Computed values

crystal, case, theory, remark, stable charge state throughout the Si band gap [e]
O interstitial close to the Si(001)/HfO₂ interface, "7.8 Å into the Si from interface 2, the lower (001) face of Si against HfO2, bonded to 2 Si at charge 0", HISS, one site in one model; shallow levels aren't counted, 0.00